DFT results

crystal, symmetry, method, volume per atom [Å3/atom]
Cr₂Rh₂C, "R-3m, #166", vdW-DF2, 12.3